Calculated properties

[DFT (r2SCAN)] amorphous InGaZnO4 with a low mass density of 4.75 g cm⁻³, Zn atom (bonded to 4 O at 1.93 to 2.00 Å), defect-free, melt-quenched sample 1 (remark: such values missed their lab check; a learned potential made the glass): ⁶⁷Zn quadrupole coupling C_Q (eQV_zz/h) = 34.7 MHz, quadrupole asymmetry parameter η = 0.25